First-principles data

* orthorhombic AuAlTe2 (gold aluminum telluride) (Pccm), conduction electrons: HSE06 + spin-orbit coupling thermoelectric power at room temperature and a carrier density of 1e+18 cm⁻³ -352 μV/K, thermoelectric power at room temperature and a carrier density of 1e+19 cm⁻³ -168 μV/K, thermoelectric power at room temperature and a carrier density of 1e+20 cm⁻³ -50 μV/K
* SnTaNbO6 (Cm), holes: HSE06 + spin-orbit coupling thermoelectric power at room temperature and a carrier density of 1e+18 cm⁻³ 684 μV/K, thermoelectric power at room temperature and a carrier density of 1e+19 cm⁻³ 485 μV/K, thermoelectric power at room temperature and a carrier density of 1e+20 cm⁻³ 289 μV/K, thermoelectric power at room temperature and a carrier density of 1e+21 cm⁻³ 106 μV/K
* monoclinic ordered In1.75Ga0.25O3 (C2/c), conduction electrons: r2SCAN + spin-orbit coupling thermoelectric power at room temperature and a carrier density of 1e+18 cm⁻³ -293 μV/K, thermoelectric power at room temperature and a carrier density of 1e+19 cm⁻³ -120 μV/K, thermoelectric power at room temperature and a carrier density of 1e+20 cm⁻³ -31 μV/K
* Cs3PdH5 (P4/mbm), holes: r2SCAN + spin-orbit coupling thermoelectric power at room temperature and a carrier density of 1e+18 cm⁻³ 461 μV/K, thermoelectric power at room temperature and a carrier density of 1e+19 cm⁻³ 267 μV/K, thermoelectric power at room temperature and a carrier density of 1e+20 cm⁻³ 103 μV/K, thermoelectric power at room temperature and a carrier density of 1e+21 cm⁻³ 30 μV/K
* hexagonal LaBr3 (P63/m), conduction electrons: r2SCAN + spin-orbit coupling (remark: The electrons are so heavy that they may hop rather than move in bands, which the calculation assumes) thermoelectric power at room temperature and a carrier density of 1e+18 cm⁻³ -860 μV/K, thermoelectric power at room temperature and a carrier density of 1e+19 cm⁻³ -661 μV/K, thermoelectric power at room temperature and a carrier density of 1e+20 cm⁻³ -463 μV/K, thermoelectric power at room temperature and a carrier density of 1e+21 cm⁻³ -264 μV/K
* rhombohedral AuIrSe2 (gold iridium selenide) (R-3m), conduction electrons: r2SCAN + spin-orbit coupling (remark: The undoped crystal's own electrons and holes change the coefficient by 10 μV/K or more up to 10¹⁹ per cm³ at 900 K, and the second set's often at heavier doping and lower temperature too. Those values hang on the gap, and on giving electrons and holes the same relaxation time. r2SCAN usually makes a gap too narrow. HSE06 gives these bands a gap of 1.40 eV) thermoelectric power at room temperature and a carrier density of 1e+18 cm⁻³ -516 μV/K, thermoelectric power at room temperature and a carrier density of 1e+19 cm⁻³ -320 μV/K, thermoelectric power at room temperature and a carrier density of 1e+20 cm⁻³ -141 μV/K, thermoelectric power at room temperature and a carrier density of 1e+21 cm⁻³ -39 μV/K
* ULMOF-2 (C14H8Li2O4), hole transport: r2SCAN + spin-orbit coupling (remark: The holes are so heavy that they may hop rather than move in bands, which the calculation assumes) thermoelectric power at room temperature and a carrier density of 1e+18 cm⁻³ 703 μV/K, thermoelectric power at room temperature and a carrier density of 1e+19 cm⁻³ 504 μV/K, thermoelectric power at room temperature and a carrier density of 1e+20 cm⁻³ 307 μV/K, thermoelectric power at room temperature and a carrier density of 1e+21 cm⁻³ 115 μV/K
* hexagonal ZrSrSi3O9 (P-6c2), hole transport: HSE06 + spin-orbit coupling thermoelectric power at room temperature and a carrier density of 1e+18 cm⁻³ 704 μV/K, thermoelectric power at room temperature and a carrier density of 1e+19 cm⁻³ 505 μV/K, thermoelectric power at room temperature and a carrier density of 1e+20 cm⁻³ 307 μV/K, thermoelectric power at room temperature and a carrier density of 1e+21 cm⁻³ 113 μV/K
* monoclinic CaTa2O11P2 (C2/c), hole transport: r2SCAN + spin-orbit coupling thermoelectric power at room temperature and a carrier density of 1e+18 cm⁻³ 650 μV/K, thermoelectric power at room temperature and a carrier density of 1e+19 cm⁻³ 452 μV/K, thermoelectric power at room temperature and a carrier density of 1e+20 cm⁻³ 257 μV/K, thermoelectric power at room temperature and a carrier density of 1e+21 cm⁻³ 79 μV/K
* cubic Ca4P2Se (Fd-3m), hole transport: HSE06 + spin-orbit coupling thermoelectric power at room temperature and a carrier density of 1e+18 cm⁻³ 816 μV/K, thermoelectric power at room temperature and a carrier density of 1e+19 cm⁻³ 618 μV/K, thermoelectric power at room temperature and a carrier density of 1e+20 cm⁻³ 419 μV/K, thermoelectric power at room temperature and a carrier density of 1e+21 cm⁻³ 219 μV/K
* YOF (Pnma), electrons: r2SCAN + spin-orbit coupling thermoelectric power at room temperature and a carrier density of 1e+18 cm⁻³ -759 μV/K, thermoelectric power at room temperature and a carrier density of 1e+19 cm⁻³ -561 μV/K, thermoelectric power at room temperature and a carrier density of 1e+20 cm⁻³ -364 μV/K, thermoelectric power at room temperature and a carrier density of 1e+21 cm⁻³ -177 μV/K
* Ba4SrF10 (I4/m), electrons: HSE06 + spin-orbit coupling thermoelectric power at room temperature and a carrier density of 1e+18 cm⁻³ -405 μV/K, thermoelectric power at room temperature and a carrier density of 1e+19 cm⁻³ -214 μV/K, thermoelectric power at room temperature and a carrier density of 1e+20 cm⁻³ -71 μV/K
* CuC3N3H4Br (P-1), holes: HSE06 + spin-orbit coupling (remark: The holes are so heavy that they may hop rather than move in bands, which the calculation assumes) thermoelectric power at room temperature and a carrier density of 1e+18 cm⁻³ 730 μV/K, thermoelectric power at room temperature and a carrier density of 1e+19 cm⁻³ 532 μV/K, thermoelectric power at room temperature and a carrier density of 1e+20 cm⁻³ 333 μV/K, thermoelectric power at room temperature and a carrier density of 1e+21 cm⁻³ 131 μV/K
* hexagonal ordered W0.25Mo0.75Te0.5S1.5 (P-6m2), hole transport: r2SCAN + spin-orbit coupling (remark: The undoped crystal's own electrons and holes change the coefficient by 10 μV/K or more up to 10²⁰ per cm³ at 300 K, up to 10²⁰ at 600 K and up to 10²¹ at 900 K, and the second set's often at heavier doping and lower temperature too. Those values, of which some even have their sign reversed, hang on the overlap, and on giving electrons and holes the same relaxation time. r2SCAN can close a real gap) thermoelectric power at room temperature and a carrier density of 1e+18 cm⁻³ 21 μV/K, thermoelectric power at room temperature and a carrier density of 1e+19 cm⁻³ 22 μV/K, thermoelectric power at room temperature and a carrier density of 1e+20 cm⁻³ 34 μV/K, thermoelectric power at room temperature and a carrier density of 1e+21 cm⁻³ 15 μV/K
* hexagonal Cs-Pt compound Cs2Pt (P63/mmc), conduction electrons: HSE06 + spin-orbit coupling thermoelectric power at room temperature and a carrier density of 1e+18 cm⁻³ -666 μV/K, thermoelectric power at room temperature and a carrier density of 1e+19 cm⁻³ -468 μV/K, thermoelectric power at room temperature and a carrier density of 1e+20 cm⁻³ -270 μV/K, thermoelectric power at room temperature and a carrier density of 1e+21 cm⁻³ -90 μV/K
* NaAlSiO4 (P213), holes: r2SCAN + spin-orbit coupling (remark: The holes are so heavy that they may hop rather than move in bands, which the calculation assumes) thermoelectric power at room temperature and a carrier density of 1e+18 cm⁻³ 827 μV/K, thermoelectric power at room temperature and a carrier density of 1e+19 cm⁻³ 629 μV/K, thermoelectric power at room temperature and a carrier density of 1e+20 cm⁻³ 430 μV/K, thermoelectric power at room temperature and a carrier density of 1e+21 cm⁻³ 234 μV/K
* cubic perovskite RbPbCl3 (Pm-3m), electrons: HSE06 + spin-orbit coupling thermoelectric power at room temperature and a carrier density of 1e+18 cm⁻³ -283 μV/K, thermoelectric power at room temperature and a carrier density of 1e+19 cm⁻³ -115 μV/K, thermoelectric power at room temperature and a carrier density of 1e+20 cm⁻³ -34 μV/K
* monoclinic CdSbS2Br (C2/m), conduction electrons: HSE06 + spin-orbit coupling thermoelectric power at room temperature and a carrier density of 1e+18 cm⁻³ -510 μV/K, thermoelectric power at room temperature and a carrier density of 1e+19 cm⁻³ -315 μV/K, thermoelectric power at room temperature and a carrier density of 1e+20 cm⁻³ -144 μV/K, thermoelectric power at room temperature and a carrier density of 1e+21 cm⁻³ -14 μV/K
* trigonal ordered Mg0.2Zn0.8Te (P3m1), hole transport: r2SCAN + spin-orbit coupling thermoelectric power at room temperature and a carrier density of 1e+18 cm⁻³ 357 μV/K, thermoelectric power at room temperature and a carrier density of 1e+19 cm⁻³ 177 μV/K, thermoelectric power at room temperature and a carrier density of 1e+20 cm⁻³ 106 μV/K, thermoelectric power at room temperature and a carrier density of 1e+21 cm⁻³ 28 μV/K
* tetragonal ordered Mg0.2Hg0.8S (I-4m2), hole transport: r2SCAN + spin-orbit coupling (remark: The undoped crystal's own electrons and holes change the coefficient by 10 μV/K or more up to 10¹⁹ per cm³ at 600 K and up to 10¹⁹ at 900 K, and the second set's often at heavier doping and lower temperature too. Those values, of which some even have their sign reversed, hang on the gap, and on giving electrons and holes the same relaxation time. r2SCAN usually makes a gap too narrow. HSE06 gives these bands a gap of 0.94 eV) thermoelectric power at room temperature and a carrier density of 1e+18 cm⁻³ 530 μV/K, thermoelectric power at room temperature and a carrier density of 1e+19 cm⁻³ 338 μV/K, thermoelectric power at room temperature and a carrier density of 1e+20 cm⁻³ 172 μV/K, thermoelectric power at room temperature and a carrier density of 1e+21 cm⁻³ 48 μV/K
* rhombohedral CaMgIn4S8 (calcium magnesium indium sulfide) (R3m), conduction electrons: r2SCAN + spin-orbit coupling thermoelectric power at room temperature and a carrier density of 1e+18 cm⁻³ -253 μV/K, thermoelectric power at room temperature and a carrier density of 1e+19 cm⁻³ -93 μV/K, thermoelectric power at room temperature and a carrier density of 1e+20 cm⁻³ -25 μV/K
* Ag3(PF6)F2 (C222), holes: r2SCAN + spin-orbit coupling (remark: The holes are so heavy that they may hop rather than move in bands, which the calculation assumes) thermoelectric power at room temperature and a carrier density of 1e+18 cm⁻³ 777 μV/K, thermoelectric power at room temperature and a carrier density of 1e+19 cm⁻³ 579 μV/K, thermoelectric power at room temperature and a carrier density of 1e+20 cm⁻³ 381 μV/K, thermoelectric power at room temperature and a carrier density of 1e+21 cm⁻³ 186 μV/K
* Zn2InSbO6 (R3), electrons: HSE06 + spin-orbit coupling thermoelectric power at room temperature and a carrier density of 1e+18 cm⁻³ -314 μV/K, thermoelectric power at room temperature and a carrier density of 1e+19 cm⁻³ -136 μV/K, thermoelectric power at room temperature and a carrier density of 1e+20 cm⁻³ -36 μV/K
* orthorhombic SrLu2O4 (strontium lutetium oxide) (Cmcm), conduction electrons: r2SCAN + spin-orbit coupling thermoelectric power at room temperature and a carrier density of 1e+18 cm⁻³ -448 μV/K, thermoelectric power at room temperature and a carrier density of 1e+19 cm⁻³ -254 μV/K, thermoelectric power at room temperature and a carrier density of 1e+20 cm⁻³ -93 μV/K, thermoelectric power at room temperature and a carrier density of 1e+21 cm⁻³ -22 μV/K
* monoclinic SrTeS2 (C2/c), conduction electrons: r2SCAN + spin-orbit coupling (remark: The undoped crystal's own electrons and holes change the coefficient by 10 μV/K or more up to 10¹⁸ per cm³ at 900 K, and the second set's often at heavier doping and lower temperature too. Those values hang on the gap, and on giving electrons and holes the same relaxation time. r2SCAN usually makes a gap too narrow. HSE06 gives these bands a gap of 1.45 eV) thermoelectric power at room temperature and a carrier density of 1e+18 cm⁻³ -446 μV/K, thermoelectric power at room temperature and a carrier density of 1e+19 cm⁻³ -252 μV/K, thermoelectric power at room temperature and a carrier density of 1e+20 cm⁻³ -100 μV/K, thermoelectric power at room temperature and a carrier density of 1e+21 cm⁻³ -50 μV/K
* cubic ordered Mg0.125Zn0.875Se (F-43m), conduction electrons: r2SCAN + spin-orbit coupling thermoelectric power at room temperature and a carrier density of 1e+18 cm⁻³ -240 μV/K, thermoelectric power at room temperature and a carrier density of 1e+19 cm⁻³ -86 μV/K, thermoelectric power at room temperature and a carrier density of 1e+20 cm⁻³ -23 μV/K
* cubic Bi2Ti2O7 (bismuth titanium oxide) (Fd-3m), hole transport: HSE06 + spin-orbit coupling thermoelectric power at room temperature and a carrier density of 1e+18 cm⁻³ 824 μV/K, thermoelectric power at room temperature and a carrier density of 1e+19 cm⁻³ 626 μV/K, thermoelectric power at room temperature and a carrier density of 1e+20 cm⁻³ 427 μV/K, thermoelectric power at room temperature and a carrier density of 1e+21 cm⁻³ 230 μV/K
* tetragonal In2GeTe (I-42d), conduction electrons: r2SCAN + spin-orbit coupling (remark: The undoped crystal's own electrons and holes change the coefficient by 10 μV/K or more up to 10¹⁸ per cm³ at 600 K and up to 10¹⁸ at 900 K, and the second set's often at heavier doping and lower temperature too. Those values hang on the gap, and on giving electrons and holes the same relaxation time. r2SCAN usually makes a gap too narrow. HSE06 gives these bands a gap of 0.36 eV) thermoelectric power at room temperature and a carrier density of 1e+18 cm⁻³ -75 μV/K, thermoelectric power at room temperature and a carrier density of 1e+19 cm⁻³ -33 μV/K
* monoclinic ordered ZnSnSb1.5As0.5 (C2), hole transport: r2SCAN + spin-orbit coupling (remark: The undoped crystal's own electrons and holes change the coefficient by 10 μV/K or more up to 10¹⁸ per cm³ at 300 K, up to 10¹⁹ at 600 K and up to 10²⁰ at 900 K, and the second set's often at heavier doping and lower temperature too. Those values, of which some even have their sign reversed, hang on the gap, and on giving electrons and holes the same relaxation time. r2SCAN usually makes a gap too narrow. HSE06 gives these bands a gap of 0.35 eV) thermoelectric power at room temperature and a carrier density of 1e+18 cm⁻³ 126 μV/K, thermoelectric power at room temperature and a carrier density of 1e+19 cm⁻³ 171 μV/K, thermoelectric power at room temperature and a carrier density of 1e+20 cm⁻³ 70 μV/K
* monoclinic ZnSb2F8 (C2/m), conduction electrons: HSE06 + spin-orbit coupling thermoelectric power at room temperature and a carrier density of 1e+18 cm⁻³ -608 μV/K, thermoelectric power at room temperature and a carrier density of 1e+19 cm⁻³ -411 μV/K, thermoelectric power at room temperature and a carrier density of 1e+20 cm⁻³ -225 μV/K, thermoelectric power at room temperature and a carrier density of 1e+21 cm⁻³ -98 μV/K
* Sr3SiO (Pnma), holes: r2SCAN + spin-orbit coupling (remark: The undoped crystal's own electrons and holes change the coefficient by 10 μV/K or more up to 10¹⁸ per cm³ at 600 K and up to 10¹⁹ at 900 K, and the second set's often at heavier doping and lower temperature too. Those values hang on the gap, and on giving electrons and holes the same relaxation time. r2SCAN usually makes a gap too narrow. HSE06 gives these bands a gap of 0.71 eV) thermoelectric power at room temperature and a carrier density of 1e+18 cm⁻³ 437 μV/K, thermoelectric power at room temperature and a carrier density of 1e+19 cm⁻³ 250 μV/K, thermoelectric power at room temperature and a carrier density of 1e+20 cm⁻³ 100 μV/K, thermoelectric power at room temperature and a carrier density of 1e+21 cm⁻³ 21 μV/K
* monoclinic GaAl2N3 (gallium aluminum nitride) (Cm), hole transport: HSE06 + spin-orbit coupling thermoelectric power at room temperature and a carrier density of 1e+18 cm⁻³ 642 μV/K, thermoelectric power at room temperature and a carrier density of 1e+19 cm⁻³ 445 μV/K, thermoelectric power at room temperature and a carrier density of 1e+20 cm⁻³ 256 μV/K, thermoelectric power at room temperature and a carrier density of 1e+21 cm⁻³ 106 μV/K